Relaxed structures from a DFT study of an ordered monolayer of the alkene C20H40 (C-H* + R-CH=CH2 → C-CH2CH2R*, R = octadecyl) on diamond(111), with one H on each top C atom

They can include metastable forms, forms that only their symmetry keeps from distorting, and reference structures, such as a clean host or a free molecule. Many lattices were held, and may come from another functional. Learned potentials proposed many of the starting structures, and made any amorphous part.

A slab (82 C and 94 H atoms), relaxed in rev-vdW-DF2 with the first 21 atoms held:
176
Lattice="-8.8039 -2.1784 0 0 -4.3568 0 0 0 54" pbc="T T F"
H -7.546 -5.809 1
H -6.289 -3.631 1
H -3.773 -3.631 1
H -1.258 -3.631 1
H -5.031 -1.452 1
H -2.515 -1.452 1
H 0 -1.452 1
C -7.546 -5.809 2.101
C -6.289 -3.631 2.101
C -3.773 -3.631 2.101
C -1.258 -3.631 2.101
C -5.031 -1.452 2.101
C -2.515 -1.452 2.101
C 0 -1.452 2.101
C -7.546 -4.357 2.614
C -5.031 -4.357 2.614
C -2.515 -4.357 2.614
C -6.289 -2.178 2.614
C -3.773 -2.178 2.614
C -1.258 -2.178 2.614
C 0 0 2.614
C -7.546 -4.359 4.158
C -5.03 -4.356 4.162
C -2.516 -4.358 4.166
C -0.002 -4.356 4.156
C -6.286 -2.177 4.154
C -3.772 -2.179 4.164
C -1.258 -2.177 4.162
C -6.282 -5.084 4.674
C -3.78 -5.088 4.681
C -7.544 -2.905 4.657
C -5.032 -2.897 4.678
C -2.509 -2.908 4.68
C -0.007 -2.907 4.674
C -1.258 -0.721 4.682
C -6.289 -5.082 6.226
C -3.782 -5.087 6.235
C -7.543 -2.902 6.185
C -5.037 -2.899 6.232
C -2.512 -2.908 6.233
C -0.004 -2.906 6.224
C -1.256 -0.724 6.243
C -7.546 -5.812 6.679
C -8.786 -3.627 6.69
C -6.297 -3.626 6.698
C -3.775 -3.629 6.694
C -2.518 -1.458 6.714
C -1.265 -3.634 6.794
C -5.052 -1.451 6.791
H -7.538 -5.835 7.767
H -8.71 -3.608 7.79
H -6.324 -3.601 7.804
H -3.758 -3.623 7.787
H -2.519 -1.469 7.813
C -1.116 -3.575 8.369
C -4.979 -1.43 8.382
H -4.311 -4.961 8.643
H -0.193 -4.119 8.609
H -0.876 -2.533 8.621
H -4.421 -2.321 8.702
H -6.835 -4.858 9.186
C -6.12 -5.663 9.424
C -2.069 -3.989 9.505
H -3.008 -3.411 9.497
H -6.713 -2.239 9.504
H -2.35 -0.698 9.475
H -4.915 -4.401 10.686
C -5.518 -5.323 10.796
C -1.365 -3.708 10.839
H -0.95 -2.68 10.812
H -0.49 -4.381 10.944
H -4.803 -1.754 11.106
H -7.319 -4.383 11.541
C -6.549 -5.093 11.904
H -3.175 -3.216 11.896
H -7.086 -6.036 12.129
C -2.269 -3.83 12.062
H -2.626 -4.872 12.176
H -5.386 -3.593 12.93
C -5.918 -4.531 13.181
H -1.101 -2.383 13.151
C -1.588 -3.359 13.345
H -5.138 -5.228 13.547
H -0.768 -4.054 13.616
H -7.714 -3.58 13.921
H -3.392 -2.555 14.209
C -6.915 -4.246 14.305
C -2.546 -3.199 14.523
H -7.422 -5.184 14.604
H -2.994 -4.177 14.787
H -5.758 -2.664 15.219
C -6.27 -3.595 15.531
H -1.381 -1.638 15.452
C -1.885 -2.578 15.752
H -5.473 -4.259 15.923
H -1.081 -3.244 16.123
H -8.067 -2.625 16.241
H -3.685 -1.638 16.487
C -7.263 -3.271 16.648
C -2.87 -2.278 16.88
H -7.764 -4.2 16.981
H -3.359 -3.215 17.21
H -6.111 -1.655 17.51
H -1.721 -0.661 17.739
C -6.622 -2.576 17.851
C -2.225 -1.586 18.079
H -5.826 -3.223 18.269
H -8.417 -5.933 18.533
H -1.423 -2.231 18.491
H -4.027 -4.966 18.766
C -7.62 -2.221 18.955
C -3.22 -1.242 19.185
H -8.13 -3.139 19.302
H -3.718 -2.167 19.535
H -6.471 -4.949 19.802
H -2.077 -3.963 20.018
C -6.976 -5.871 20.149
C -2.581 -4.883 20.373
H -6.174 -2.156 20.565
H -8.771 -4.878 20.842
H -1.779 -1.162 20.797
H -4.377 -3.884 21.05
C -7.968 -5.518 21.259
C -3.576 -4.522 21.474
H -8.473 -6.44 21.61
H -4.083 -1.084 21.828
H -6.818 -3.888 22.101
H -2.424 -2.891 22.305
C -7.324 -4.808 22.451
C -2.933 -3.807 22.66
H -6.522 -5.449 22.87
H -2.135 -4.448 23.085
H -0.311 -1.629 23.143
H -4.724 -2.798 23.338
C -8.316 -4.454 23.559
C -3.928 -3.443 23.76
H -0.023 -3.195 23.904
H -4.442 -4.36 24.108
H -7.163 -2.831 24.415
H -2.772 -1.821 24.608
C -7.672 -3.754 24.756
C -3.285 -2.739 24.953
H -6.872 -4.401 25.169
H -2.489 -3.387 25.372
H -0.652 -0.572 25.465
H -5.068 -1.726 25.647
C -8.661 -3.407 25.871
C -4.277 -2.383 26.059
H -0.371 -2.15 26.205
H -4.797 -3.301 26.395
H -7.492 -6.161 26.738
H -3.111 -0.779 26.927
C -8.004 -2.727 27.072
C -3.624 -1.702 27.26
H -7.204 -3.385 27.468
H -2.826 -2.36 27.66
H -0.965 -3.893 27.813
H -5.394 -5.048 27.993
C -0.173 -0.208 28.2
C -4.603 -1.363 28.383
H -0.694 -1.128 28.529
H -5.124 -2.284 28.706
H -7.756 -5.182 29.06
H -3.396 -4.156 29.254
C -8.298 -6.084 29.401
C -3.93 -5.064 29.589
H -7.523 -2.411 29.796
H -3.15 -1.388 29.979
H -1.242 -2.842 30.155
H -5.689 -4.022 30.356
C -0.462 -3.532 30.521
C -4.901 -4.707 30.713
H -0.973 -4.423 30.921
H -5.4 -5.607 31.109
H -8.747 -5.214 31.357
H -4.383 -4.212 31.551

A slab (82 C and 94 H atoms), relaxed in rev-vdW-DF2 with the first 21 atoms held:
176
Lattice="-8.8039 -2.1784 0 0 -4.3568 0 0 0 54" pbc="T T F"
H -7.546 -5.809 1
H -6.289 -3.631 1
H -3.773 -3.631 1
H -1.258 -3.631 1
H -5.031 -1.452 1
H -2.515 -1.452 1
H 0 -1.452 1
C -7.546 -5.809 2.101
C -6.289 -3.631 2.101
C -3.773 -3.631 2.101
C -1.258 -3.631 2.101
C -5.031 -1.452 2.101
C -2.515 -1.452 2.101
C 0 -1.452 2.101
C -7.546 -4.357 2.614
C -5.031 -4.357 2.614
C -2.515 -4.357 2.614
C -6.289 -2.178 2.614
C -3.773 -2.178 2.614
C -1.258 -2.178 2.614
C 0 0 2.614
C -7.546 -4.357 4.164
C -5.032 -4.356 4.16
C -2.515 -4.359 4.161
C 0 -4.356 4.165
C -6.29 -2.179 4.164
C -3.774 -2.178 4.154
C -1.255 -2.178 4.155
C -6.282 -5.086 4.678
C -3.781 -5.087 4.671
C -7.552 -2.909 4.683
C -5.031 -2.898 4.678
C -2.512 -2.903 4.661
C -0.001 -2.898 4.679
C -1.252 -0.73 4.677
C -6.283 -5.082 6.228
C -3.778 -5.084 6.218
C -7.552 -2.907 6.239
C -5.026 -2.898 6.232
C -2.513 -2.903 6.196
C -0.005 -2.901 6.236
C -1.26 -0.731 6.232
C -7.546 -5.805 6.695
C -6.284 -3.632 6.71
C -3.758 -3.632 6.679
C -1.266 -3.637 6.701
C -2.525 -1.451 6.693
C -0.015 -1.454 6.798
C -5.028 -1.439 6.789
H -7.542 -5.789 7.789
H -6.265 -3.653 7.808
H -1.291 -3.658 7.804
H -3.696 -3.648 7.77
H -2.554 -1.442 7.789
C -8.716 -3.613 8.384
C -5.049 -1.569 8.375
H -7.883 -4.284 8.643
H -4.448 -2.453 8.599
H -8.347 -2.621 8.679
H -6.066 -1.871 8.667
H -1.756 -2.49 9.059
H -3.625 -4.487 9.27
C -1.017 -1.765 9.423
C -4.611 -4.935 9.476
H -5.321 -4.098 9.597
H -1.591 -0.853 9.679
H -8.58 -5.402 10.407
H -3.782 -2.182 10.648
C -0.418 -2.37 10.7
C -4.46 -1.323 10.811
H -7.603 -3.127 11.035
H -5.431 -1.761 11.121
H -1.238 -2.804 11.304
H -3.037 -4.227 11.523
C -8.422 -3.611 11.603
C -3.884 -4.812 11.933
H -0.278 -0.618 11.956
H -4.632 -4.067 12.265
H -7.097 -5.095 12.446
C -7.838 -4.355 12.804
H -2.649 -2.012 12.775
C -3.373 -1.256 13.133
H -8.643 -4.948 13.284
H -6.4 -2.842 13.388
H -4.205 -1.831 13.586
H -1.915 -4.132 13.73
C -7.193 -3.458 13.858
C -2.702 -4.751 14.205
H -7.945 -2.742 14.242
H -5.837 -4.952 14.63
H -3.437 -4.035 14.621
H -1.329 -1.905 14.919
C -6.599 -4.251 15.02
C -2.079 -1.208 15.341
H -7.388 -4.887 15.468
H -5.201 -2.728 15.664
H -2.856 -1.848 15.803
H -0.649 -4.061 15.963
C -5.973 -3.384 16.112
C -1.422 -4.708 16.424
H -6.74 -2.704 16.528
H -4.583 -4.882 16.816
H -2.174 -4.017 16.852
H -0.026 -1.85 17.125
C -5.347 -4.202 17.24
C -0.787 -1.169 17.551
H -6.118 -4.861 17.686
H -3.946 -2.687 17.892
H -1.556 -1.826 18.003
H -8.182 -6.191 18.195
C -4.712 -3.351 18.338
C -0.147 -0.314 18.646
H -5.477 -2.677 18.771
H -3.309 -4.851 19.019
H -0.909 -3.991 19.073
H -7.551 -3.99 19.341
C -4.074 -4.178 19.453
C -8.315 -3.313 19.769
H -4.84 -4.845 19.898
H -2.674 -2.664 20.108
H -0.277 -1.796 20.219
H -6.913 -1.794 20.414
C -3.438 -3.331 20.554
C -7.676 -2.46 20.866
H -4.203 -2.66 20.989
H -2.035 -4.833 21.232
H -8.44 -6.142 21.299
H -6.265 -3.952 21.546
C -2.798 -4.159 21.668
C -7.031 -3.282 21.982
H -3.563 -4.824 22.116
H -1.395 -2.645 22.318
H -7.792 -3.95 22.431
H -5.63 -1.766 22.635
C -2.159 -3.311 22.766
C -6.393 -2.432 23.082
H -2.922 -2.638 23.202
H -0.754 -0.454 23.445
H -7.158 -6.117 23.517
H -4.985 -3.929 23.76
C -1.519 -4.139 23.88
C -5.752 -3.26 24.195
H -2.283 -4.806 24.325
H -0.114 -2.629 24.537
H -6.516 -3.931 24.637
H -4.355 -1.748 24.865
C -0.883 -3.292 24.982
C -5.121 -2.417 25.303
H -1.648 -2.616 25.411
H -8.291 -2.617 25.672
H -5.889 -1.748 25.738
H -3.716 -3.917 25.983
C -0.253 -4.12 26.101
C -4.488 -3.252 26.417
H -1.024 -0.428 26.54
H -7.652 -4.795 26.774
H -5.254 -3.926 26.847
H -3.089 -1.751 27.109
C -8.428 -5.455 27.209
C -3.866 -2.416 27.535
H -0.389 -2.599 27.633
H -7.053 -2.613 27.901
H -4.634 -1.745 27.963
H -2.488 -3.932 28.219
C -7.812 -1.934 28.332
C -3.253 -3.262 28.652
H -8.592 -2.591 28.762
H -6.399 -4.785 29.048
H -4.032 -3.926 29.07
C -7.181 -5.455 29.445
H -1.837 -1.773 29.397
C -2.632 -2.437 29.779
H -7.934 -4.822 29.944
H -6.717 -1.738 30.213
H -3.387 -1.798 30.268
H -2.186 -3.084 30.551

A slab (82 C and 94 H atoms), relaxed in rev-vdW-DF2 with the first 21 atoms held:
176
Lattice="-8.8039 -2.1784 0 0 -4.3568 0 0 0 54" pbc="T T F"
H -7.546 -5.809 1
H -6.289 -3.631 1
H -3.773 -3.631 1
H -1.258 -3.631 1
H -5.031 -1.452 1
H -2.515 -1.452 1
H 0 -1.452 1
C -7.546 -5.809 2.101
C -6.289 -3.631 2.101
C -3.773 -3.631 2.101
C -1.258 -3.631 2.101
C -5.031 -1.452 2.101
C -2.515 -1.452 2.101
C 0 -1.452 2.101
C -7.546 -4.357 2.614
C -5.031 -4.357 2.614
C -2.515 -4.357 2.614
C -6.289 -2.178 2.614
C -3.773 -2.178 2.614
C -1.258 -2.178 2.614
C 0 0 2.614
C -7.546 -4.356 4.161
C -5.031 -4.36 4.16
C -2.516 -4.356 4.166
C -6.291 -2.179 4.154
C -3.771 -2.177 4.155
C -1.257 -2.179 4.165
C -0.001 0 4.164
C -8.796 -5.085 4.678
C -6.295 -5.088 4.673
C -3.768 -5.086 4.68
C -7.548 -2.899 4.678
C -5.029 -2.904 4.656
C -2.518 -2.897 4.68
C -1.263 -0.731 4.683
C -8.797 -5.083 6.229
C -6.291 -5.087 6.224
C -3.774 -5.087 6.238
C -7.542 -2.901 6.233
C -5.03 -2.904 6.183
C -2.52 -2.899 6.238
C -1.261 -0.729 6.237
C -8.803 -3.634 6.716
C -6.272 -3.631 6.676
C -3.787 -3.626 6.703
C -1.256 -3.625 6.691
C -5.038 -1.462 6.693
C -7.539 -5.801 6.789
C -2.518 -1.458 6.8
H -6.202 -3.626 7.766
H -3.841 -3.592 7.808
H -1.251 -3.594 7.778
H -5.063 -1.507 7.796
H -0.005 -1.477 7.821
C -7.556 -5.935 8.373
C -2.569 -1.315 8.384
H -2.009 -4.761 8.609
H -7.11 -2.552 8.585
H -8.599 -6.073 8.689
H -3.6 -1.054 8.669
H -5.95 -4.608 9.146
H -1.111 -2.693 9.313
C -6.924 -5.023 9.448
C -2.117 -2.284 9.493
H -2.802 -3.143 9.603
H -7.574 -4.162 9.685
H -5.944 -2.286 10.469
C -6.647 -5.825 10.725
H -1.326 -0.677 10.679
C -2.021 -1.526 10.825
H -7.571 -1.967 11.082
H -3 -1.075 11.087
H -5.207 -4.378 11.426
H -0.672 -3.014 11.61
C -6.036 -4.984 11.846
C -1.503 -2.384 11.982
H -6.781 -4.256 12.22
H -2.288 -3.088 12.32
H -4.758 -2.19 12.608
H -0.211 -0.863 12.794
C -5.493 -1.462 13.004
C -0.985 -1.564 13.164
H -6.311 -2.069 13.442
H -1.795 -0.929 13.571
H -4.034 -4.362 13.653
H -8.438 -5.284 13.844
C -4.831 -4.988 14.102
C -0.385 -2.418 14.28
H -5.567 -4.277 14.525
H -1.17 -3.068 14.713
H -3.513 -2.199 14.793
H -7.744 -3.137 14.947
C -4.233 -1.478 15.225
C -8.528 -3.781 15.39
H -5.032 -2.092 15.685
H -2.744 -4.396 15.848
H -0.464 -0.911 15.836
H -7.19 -5.353 16.035
C -3.538 -5.016 16.311
C -7.908 -4.643 16.489
H -4.257 -4.3 16.752
H -8.696 -5.269 16.952
H -2.215 -2.238 16.972
H -6.407 -3.217 17.111
C -2.926 -1.516 17.418
C -7.2 -3.837 17.576
H -3.721 -2.13 17.886
H -1.42 -4.447 18.03
H -7.912 -3.121 18.029
H -5.879 -5.426 18.217
C -2.212 -0.706 18.499
C -6.584 -4.704 18.672
H -2.922 -4.344 18.95
H -7.378 -5.317 19.142
H -0.89 -2.292 19.145
H -5.067 -3.289 19.284
C -1.594 -1.569 19.599
C -5.861 -3.903 19.754
H -2.387 -2.181 20.072
H -6.565 -3.182 20.21
H -0.075 -0.154 20.202
H -4.543 -1.14 20.391
C -0.87 -0.764 20.676
C -5.244 -4.773 20.849
H -1.572 -4.395 21.129
H -6.039 -5.384 21.32
H -8.356 -4.533 21.32
H -3.721 -3.363 21.455
C -0.253 -1.629 21.774
C -4.517 -3.973 21.927
H -1.048 -2.237 22.248
H -5.217 -3.247 22.383
H -7.536 -2.392 22.376
H -3.198 -1.208 22.57
C -8.33 -3.004 22.85
C -3.901 -4.841 23.024
H -0.228 -0.102 23.306
H -4.696 -5.451 23.496
H -7.004 -4.59 23.49
H -2.38 -3.429 23.63
C -7.71 -3.87 23.946
C -3.177 -4.037 24.102
H -8.503 -4.486 24.416
H -3.879 -3.309 24.552
H -6.196 -2.453 24.559
H -1.859 -1.267 24.759
C -6.99 -3.067 25.028
C -2.564 -4.898 25.206
H -7.697 -2.346 25.481
H -5.666 -4.653 25.673
H -3.361 -1.149 25.678
H -1.046 -3.482 25.807
C -6.377 -3.935 26.125
C -1.846 -4.084 26.281
H -7.172 -4.553 26.586
H -2.551 -3.351 26.717
H -4.864 -2.524 26.758
H -0.539 -1.312 26.967
C -5.667 -3.135 27.216
C -1.241 -0.574 27.4
H -6.376 -2.413 27.662
H -4.347 -4.715 27.869
H -2.041 -1.167 27.884
H -8.522 -5.691 27.973
C -5.067 -4.008 28.319
C -0.518 -4.1 28.461
H -5.865 -4.634 28.76
H -1.222 -3.359 28.88
H -3.574 -2.574 29.013
H -8.001 -3.492 29.213
C -4.38 -3.207 29.424
C -8.726 -2.754 29.595
H -5.094 -2.54 29.935
H -0.707 -1.133 30.134
H -3.932 -3.868 30.183
H -8.204 -2.118 30.328

A slab (44 C and 48 H atoms), relaxed in rev-vdW-DF2 with the first 12 atoms held:
92
Lattice="2.5154 4.3568 0 -2.5154 4.3568 0 0 0 54" pbc="T T F"
H 0 2.905 1
H -1.258 5.083 1
H 1.258 5.083 1
H 0 7.261 1
C 0 2.905 2.101
C -1.258 5.083 2.101
C 1.258 5.083 2.101
C 0 7.261 2.101
C 0 0 2.614
C -1.258 2.178 2.614
C 1.258 2.178 2.614
C 0 4.357 2.614
C 1.259 2.18 4.158
C -2.514 4.355 4.158
C 0 4.357 4.169
C 1.256 6.535 4.157
C 0 1.453 4.664
C -1.262 3.624 4.679
C 1.265 3.629 4.679
C -0.002 5.816 4.678
C 0 1.453 6.201
C -1.261 3.622 6.233
C 1.265 3.631 6.234
C -0.005 5.812 6.232
C 0.009 2.903 6.699
C -1.265 5.078 6.696
C 1.257 5.091 6.697
C -0.004 7.251 6.794
H 0.044 2.884 7.804
H -1.292 5.081 7.789
H 1.26 5.131 7.799
C 0.053 7.346 8.38
H -1.415 3.18 8.66
H 2.061 3.921 8.66
H -0.081 5.293 9.214
C -0.426 6.318 9.428
H 0.984 1.914 9.473
H -0.038 0.142 10.689
H -1.287 2.312 10.767
C 0.121 6.687 10.815
C -0.318 8.039 11.379
H 1.091 3.711 11.458
H -0.162 5.895 11.533
H -1.097 3.903 12.639
H 0.181 1.753 12.656
C -2.199 3.952 12.745
C -0.061 0.938 13.365
H 0.049 7.493 13.444
H 1.358 5.34 13.512
H -0.775 5.518 14.539
H 0.488 3.357 14.614
C 0.644 1.2 14.694
C 0.273 2.538 15.329
H -2.101 4.737 15.402
H -0.82 2.572 15.502
H -0.418 7.135 16.467
C 1.003 2.807 16.643
H 0.839 4.964 16.572
C 0.63 4.142 17.284
H 0.794 1.986 17.355
H -0.464 4.17 17.459
H 2.454 4.377 18.424
H 1.205 6.564 18.537
C 1.36 4.407 18.599
C 0.99 5.74 19.244
H 1.149 3.583 19.308
H -0.105 5.772 19.415
H 0.294 1.606 20.392
H -0.945 3.799 20.515
C -0.8 1.64 20.563
C -1.169 2.97 21.214
H 1.498 5.17 21.267
H 0.251 7.362 21.377
H 0.643 3.179 22.379
C -0.453 3.214 22.541
H -0.592 5.374 22.514
H -0.677 2.381 23.236
C -0.824 4.539 23.203
H -1.921 4.575 23.357
H 0.978 4.73 24.384
C -0.118 4.766 24.539
H -0.246 6.927 24.538
H -0.35 3.926 25.222
C -0.491 6.084 25.214
H 0.927 1.769 25.355
H 1.297 6.251 26.414
C 0.201 6.294 26.56
H 0.073 8.471 26.587
H -0.046 5.45 27.23
C -0.178 7.612 27.231
H 1.254 3.3 27.431
H 0.346 7.747 28.191

A slab (44 C and 48 H atoms), relaxed in rev-vdW-DF2 with the first 12 atoms held:
92
Lattice="-5.0308 0 0 0 -4.3568 0 0 0 54" pbc="T T F"
H -3.773 -3.631 1
H -1.258 -3.631 1
H -2.515 -1.452 1
H 0 -1.452 1
C -3.773 -3.631 2.101
C -1.258 -3.631 2.101
C -2.515 -1.452 2.101
C 0 -1.452 2.101
C -3.773 -2.178 2.614
C -1.258 -2.178 2.614
C -2.515 0 2.614
C 0 0 2.614
C -5.028 -4.356 4.159
C -3.774 -2.177 4.163
C -1.258 -2.18 4.162
C -2.517 0 4.158
C -5.025 -2.907 4.681
C -2.523 -2.908 4.674
C -3.774 -0.721 4.683
C -1.256 -0.725 4.662
C -5.028 -2.907 6.239
C -2.519 -2.908 6.222
C -3.771 -0.725 6.248
C -1.256 -0.725 6.196
C -1.265 -3.632 6.691
C -2.499 -1.455 6.693
C -0.01 -1.449 6.713
C -3.766 -3.638 6.795
H -1.303 -3.634 7.792
H -2.425 -1.454 7.786
H -0.068 -1.428 7.82
C -3.823 -3.52 8.373
H -3.518 -2.495 8.598
H -4.882 -3.542 8.663
H -2.076 -0.254 9.223
C -3.126 -0.015 9.457
H -3.646 -0.978 9.59
H -2.523 -2.715 10.717
H -0.016 -2.615 10.683
C -3.126 -3.64 10.809
C -4.502 -3.285 11.376
H -2.595 -4.27 11.548
H -0.085 -4.205 11.457
H -3.779 -1.695 12.647
C -4.4 -2.606 12.743
H -1.268 -1.572 12.666
H -3.85 -3.269 13.441
C -0.715 -2.233 13.361
H -1.337 -3.142 13.47
H -4.988 -0.633 14.607
C -0.579 -1.543 14.718
H -2.475 -0.498 14.669
H -0.02 -2.204 15.409
C -1.916 -1.167 15.354
H -2.541 -2.074 15.463
H -1.144 -3.933 16.604
H -3.664 -3.802 16.684
C -1.766 -0.486 16.714
H -1.202 -1.153 17.395
C -3.097 -0.113 17.363
H -3.719 -1.022 17.477
H -2.32 -2.878 18.608
C -2.939 -3.79 18.723
H -4.837 -2.751 18.708
C -4.266 -3.421 19.382
H -2.367 -0.099 19.4
H -4.886 -4.332 19.495
H -3.484 -1.833 20.629
C -4.101 -2.746 20.743
H -0.974 -1.715 20.736
H -3.526 -3.414 21.415
C -0.396 -2.381 21.408
H -1.012 -3.295 21.526
H -4.644 -0.79 22.65
C -0.227 -1.704 22.768
H -2.13 -0.671 22.771
H -4.679 -2.37 23.438
C -1.551 -1.341 23.438
H -2.167 -2.254 23.553
H -0.753 -4.119 24.684
H -3.265 -3.972 24.824
C -1.375 -0.671 24.8
H -0.799 -1.345 25.465
C -2.692 -0.301 25.48
H -3.32 -1.207 25.586
H -1.879 -3.102 26.739
C -2.505 -4.006 26.851
H -4.408 -2.941 26.909
C -3.823 -3.639 27.53
H -1.932 -0.336 27.502
H -4.447 -0.175 27.697
H -3.655 -3.158 28.507

A slab (44 C and 48 H atoms), relaxed in rev-vdW-DF2 with the first 12 atoms held:
92
Lattice="2.5154 4.3568 0 -2.5154 4.3568 0 0 0 54" pbc="T T F"
H 0 2.905 1
H -1.258 5.083 1
H 1.258 5.083 1
H 0 7.261 1
C 0 2.905 2.101
C -1.258 5.083 2.101
C 1.258 5.083 2.101
C 0 7.261 2.101
C 0 0 2.614
C -1.258 2.178 2.614
C 1.258 2.178 2.614
C 0 4.357 2.614
C -1.258 2.178 4.17
C 1.257 2.177 4.157
C -2.514 4.356 4.158
C -0.001 4.358 4.156
C 0.005 1.447 4.679
C -1.255 3.638 4.679
C 1.256 3.63 4.662
C -0.007 5.807 4.679
C 0.003 1.445 6.235
C -1.253 3.638 6.232
C 1.256 3.63 6.197
C -0.005 5.811 6.236
C 0.005 2.898 6.699
C 1.251 5.077 6.696
C 0 7.272 6.693
C -1.253 5.089 6.799
H 0.041 2.883 7.805
H 1.228 5.041 7.796
H -0.018 7.309 7.783
C -1.302 5.001 8.392
H 0.158 0.659 8.705
H -0.969 3.991 8.675
H 0.463 6.122 9.106
H 1.445 2.572 9.43
C -0.585 5.934 9.387
H -0.072 4.351 10.774
C -0.537 5.357 10.806
H -1.558 5.212 11.211
H 1.23 6.517 11.18
C 0.289 6.27 11.712
H -0.238 7.237 11.84
H 1.146 4.719 12.952
C 0.658 5.705 13.081
H -0.037 2.496 13.176
H -0.252 5.519 13.684
C -0.91 2.287 13.827
H -1.409 3.266 13.975
H 0.091 0.79 15.026
C -0.41 1.767 15.171
H 1.401 2.947 15.152
C 0.559 2.738 15.842
H 1.248 5.927 15.843
H 0.052 3.712 15.994
H -0.892 5.628 17.024
H 0.397 7.798 17.125
C 1.113 2.242 17.176
C -0.434 7.584 17.826
H 0.276 2.034 17.871
H 1.567 4.196 17.982
H 0.656 6.127 18.997
H -0.585 3.947 19.096
C 0.138 7.094 19.155
C -1.411 3.727 19.8
H -0.691 6.877 19.856
H -1.929 4.692 19.964
H -0.313 2.266 20.959
C -0.831 3.232 21.124
H 0.964 4.44 21.073
H -1.657 3.009 21.827
C 0.136 4.217 21.774
H -0.381 5.183 21.942
H 1.226 2.748 22.93
H -0.002 0.555 23.06
C 0.711 3.715 23.097
H -0.119 3.493 23.796
C 1.679 4.695 23.754
H 1.167 5.663 23.916
H 0.237 7.58 24.921
C 2.238 4.191 25.083
H -0.984 5.38 25.07
H 1.4 3.972 25.772
C -1.832 5.171 25.751
H 0.172 1.786 25.895
H -0.777 3.714 26.949
C -1.295 4.681 27.096
H 0.516 5.895 27.111
H -2.145 4.467 27.77
C -0.348 5.678 27.76
H -0.859 6.635 27.957
H 0.037 5.299 28.719

A slab (50 C and 50 H atoms), relaxed in rev-vdW-DF2 with the first 15 atoms held:
100
Lattice="-6.2885 2.1784 0 0 -4.3568 0 0 0 54" pbc="T T F"
H -1.258 -3.631 1
H -5.031 -1.452 1
H -2.515 -1.452 1
H 0 -1.452 1
H -3.773 0.726 1
C -1.258 -3.631 2.101
C -5.031 -1.452 2.101
C -2.515 -1.452 2.101
C 0 -1.452 2.101
C -3.773 0.726 2.101
C -3.773 -2.178 2.614
C -1.258 -2.178 2.614
C -5.031 0 2.614
C -2.515 0 2.614
C 0 0 2.614
C -3.771 -2.179 4.157
C -1.258 -2.178 4.167
C -5.034 -0.001 4.157
C -2.514 0.001 4.158
C -0.002 0 4.161
C -2.511 -2.909 4.678
C -0.005 -2.909 4.681
C -3.774 -0.724 4.662
C -1.257 -0.721 4.685
C -5.031 1.454 4.666
C -2.517 -2.907 6.234
C -0.001 -2.906 6.239
C -3.775 -0.723 6.199
C -1.259 -0.721 6.248
C -5.029 1.455 6.208
C -5.02 -1.45 6.7
C -2.532 -1.454 6.696
C -6.276 0.725 6.707
C -3.781 0.725 6.702
C -1.264 -3.614 6.797
H -2.6 -1.478 7.789
H -4.963 -1.444 7.81
H -6.214 0.701 7.806
H -3.815 0.715 7.815
C -1.247 -3.739 8.374
H -0.278 -4.189 8.616
H -1.98 -0.154 8.631
H -0.821 -1.803 9.375
C -1.47 -2.683 9.474
H -2.512 -2.31 9.469
H -5.674 -2.26 10.418
C -1.201 -3.3 10.857
H -5.388 -0.594 10.944
H -1.832 0.154 10.994
C -6.025 -1.485 11.127
H -1.527 -2.58 11.631
H -4.077 1.128 12.109
C -5.795 -1.991 12.551
H -3.672 -1.58 12.606
H -0.187 -0.666 12.749
C -4.356 -2.426 12.821
H -6.083 -1.202 13.272
H -2.43 0.178 13.825
C -4.13 -2.911 14.253
H -2.001 -2.532 14.304
C -2.698 -3.365 14.527
H -4.825 0.609 14.47
H -4.401 -2.102 14.959
H -0.79 -0.772 15.54
H -0.342 -3.481 15.998
C -2.475 0.519 15.963
H -3.178 -0.307 16.191
C -1.046 0.052 16.234
H -2.733 -3.018 16.662
H -5.433 0.465 17.257
H -4.973 -2.242 17.699
C -0.82 -0.408 17.674
H -1.528 -1.227 17.913
C -5.682 1.298 17.945
H -1.071 -3.938 18.367
H -3.795 -0.479 18.984
H -3.315 -3.186 19.401
C -5.455 0.85 19.388
H -6.17 0.04 19.637
C -4.032 0.366 19.66
H -5.696 1.686 20.073
H -2.161 -1.417 20.728
C -3.807 -0.064 21.11
H -1.665 0.237 21.11
H -4.53 -0.862 21.372
C -2.388 -0.557 21.388
H -4.039 0.785 21.782
H -0.52 -2.324 22.48
C -2.161 -0.96 22.844
H -0.017 -0.669 22.842
H -2.886 -1.75 23.122
C -0.745 -1.455 23.129
H -2.387 -0.097 23.501
H -5.154 -1.047 24.245
C -0.519 -1.842 24.591
H -4.644 0.614 24.619
H -1.25 -2.622 24.876
C -5.389 -0.163 24.862
H -0.736 -0.97 25.235
H -5.248 -0.443 25.917
